Simulation summary

r²SCAN gives Rh3CoAl4 [P4/mmm] a magnetic moment per atom of 0.06 μ_B/atom.

GGA-PBEsol predicts that the (100) surface of ScNi2B2C [I4/mmm] (10.0 Å film) has a vacuum work function of 4.55 eV.

HSE gives the neutral point defect Vac_{P} (site 1 of 4) in ordered AlP0.625Sb0.375 [Amm2, orthorhombic] (32-atom cell) a computed largest eigenvalue gap in the neighborhood of the Fermi level of 0.425 eV, a computed occupied-unoccupied gap of 0.425 eV, a net spin magnetic moment per cell of 1 Bohr magnetons and a largest on-site spin moment of 0.080 Bohr magnetons.

GGA-PBEsol predicts that the neutral point defect Mg_{Cr} (11-fold site) in MgCr6P4 [P-6m2, hexagonal] (33-atom cell) has an average DOS within approximately ±0.4 eV of the Fermi level of 0.931 states/eV per atom, a near-EF spin polarization of -7.76 %, a net spin magnetic moment per cell of 4.079 Bohr magnetons and a largest on-site spin moment of 0.681 Bohr magnetons.

r²SCAN predicts that the point defect Ag_{Y} in rock-salt YN (1 in 16) has a lattice parameter along the a axis of 4.883 Å, an average bond length at the dopant site (6 nearest neighbors) of 2.541 Å and a lattice volume change on a per-atom basis of -0.800 %.

GGA-PBEsol predicts that Mn2Fe2Co3(101) surface [I4/mmm, tetragonal] (8.2 Å film) (remark: doubtful) has a surface energy per unit area of 2.95 J/m^2.

r2SCAN+SOC gives Hf3TiIn(001) surface [Cmcm, orthorhombic] (6.5 Å film) (remark: doubtful: it includes the strain energy of another functional's geometry) a surface energy per unit area of 1.78 J/m^2.

HSE predicts that BaSn2Ge [I-42m, tetragonal] has a polycrystalline shear wave velocity of 1.851 km s⁻¹ and a Debye temperature (elastic) of 198.7 K.

r²SCAN predicts that ordered RhIn0.25Al0.75 [P4/mmm, tetragonal] has a volume of 14.1 Å³ per atom.

r²SCAN predicts that Ti substituting for V in VIr3 [Pm-3m] (1 in 8) has a substitution energy E_sub of -1.16 eV.

GGA-PBEsol predicts that the (100) surface of YbFe4Ge2 [P42/mnm] (10.6 Å film) (remark: doubtful) has a near-EF spin polarization of -34.79 %.

r²SCAN predicts that Sc2AsS(11-20) surface [R-3m, rhombohedral] (5.6 Å film) has a vacuum work function of 3.60 eV.

r²SCAN gives the neutral point defect O_{i} in Ti8C4N3O [R-3m, rhombohedral] (32-atom cell) a greatest distance moved by any host atom of 0.187 Å.

DFT-LDA gives Ge3Se2Te(010) surface [P2_1/m, monoclinic] (10.1 Å film) a CBM depth below vacuum of 4.50 eV.

MS-PBEl gives the point defect Au_{Hg} (next to 2 Se and 2 Te) in Hg3SeTe2 [Imm2, orthorhombic] (1 in 15) (remark: doubtful: it includes the strain energy of another functional's geometry) a substitution energy E_sub of 0.74 eV.

r²SCAN predicts that the neutral point defect Ag_{Cu} in AgCuIn4 [Cccm, orthorhombic] (36-atom cell, from the pure elements) has an E_form of -0.09 eV.

HSE predicts that a film with its surfaces parallel to the (10-10) planes of LiTl2TiCl6 (about 12 Å thick (on the ordered crystal's own axes), with Br for the outermost Cl) (remark: doubtful) has a CBM depth below vacuum of 3.35 eV.

PBEsol+DMFT predicts that a film with its surfaces parallel to the (001) planes of ScVSb (about 13 Å thick (on the ordered crystal's own axes), with Zr for the outermost Sc) has a largest paramagnetic-state d-shell local moment at long times of 0.769 Bohr magnetons, a largest unscreened (instantaneous) d-shell local moment of 2.145 Bohr magnetons and a quasiparticle mass enhancement 1/Z of 1.438.

PET-OMAD-S (machine-learned potential) predicts that TaAlSi [P3_212, trigonal] has a volume of 15.2 Å³ per atom.

GGA-PBEsol gives a (110) film of HfAuAg (about 8 Å thick, with Cu for the outermost Ag) a vacuum work function of 4.36 eV.

GGA-PBEsol predicts that Ru3CuAl6(010) surface [Amm2, orthorhombic] (6.5 Å film) has an average DOS within approximately ±0.2 eV of the Fermi level of 0.458 states/eV per atom.

optPBE-vdW predicts that the point defect Ga_{Si} (site 9 of 10) in Sn3GeSi10 [Cm, monoclinic] (1 in 50) has an average DOS within approximately ±0.4 eV of the Fermi level of 0.068 states/eV per atom.

r²SCAN predicts that the point defect Ag_{Pd} in FePtPdCu [I-4m2, tetragonal] (1 in 8) has a substitution energy E_sub of 0.96 eV.

r²SCAN predicts that an isolated sheet of ZrTiS2Se2 (remark: doubtful) has a CBM depth below vacuum of 5.46 eV.

HSE gives the (110) surface of LaScAl2 [P4/mmm] (12.5 Å film) a vacuum work function of 3.30 eV.

r²SCAN predicts that the point defect Sr_{Ba} (4-fold site) in Ba5As2 [C2/c, monoclinic] (5% Sr) has a lattice parameter along the a axis of 17.82 Å, a lattice parameter b of 7.672 Å, a lattice constant c of 8.758 Å, an average bond length at the dopant site (4 nearest neighbors) of 3.298 Å and a lattice volume change on a per-atom basis of -0.957 %.

HSE gives FeCo2InN [P2/m] a largest on-site spin moment of 2.518 Bohr magnetons.

HSE gives the point defect Se_{Sb} (site 1 of 3) in ordered AlAs0.5Sb0.5 [Cm, monoclinic] (1 in 8) a substitution energy E_sub of -1.39 eV.

vdW-DF2 gives Sc8CAs3S3 [R-3m] an average DOS within approximately ±0.4 eV of the Fermi level of 0.562 states/eV per atom.

HSE12s gives the (001) surface of Pt2Pd5 [C2/m] (6.1 Å film) a vacuum work function of 4.89 eV.

HISS gives Ge6SiC(11-20) surface [R3m, rhombohedral] (7.6 Å film) a computed direct band gap of 0.893 eV.

DFT-LDA predicts that SnGeSSe [P21/m] (remark: doubtful: it includes the strain energy of another functional's geometry) has a ΔHf of -0.37 eV atom⁻¹.